First-principles data

Within HSE06, W2NiAl3 (No. 166) (keeping the Ta2NiAl3 lattice) (remark: without LO-TO splitting) is found to have a highest phonon wavenumber at q = 0 (without LO–TO splitting) of 554 cm-1. BaAlGaSe4 (No. 40) (under uniaxial strain of -3% in the [001] direction) was studied in PBEsol (remark: without LO-TO splitting), where its highest phonon wavenumber at q = 0 (without LO–TO splitting) equals 393 cm-1. Within HSE06, YPdP (No. 194) (under biaxial strain of +3% in the (0001) plane, other dimensions fixed) (remark: without LO-TO splitting) is found to have a highest phonon wavenumber at q = 0 (without LO–TO splitting) of 251 cm-1. Within SevenNet-l3i5+D3(BJ) (machine-learned potential), Lu2CCl2 (No. 166) (remark: without LO-TO splitting) is found to have a highest phonon wavenumber at q = 0 (without LO–TO splitting) of 448 cm-1.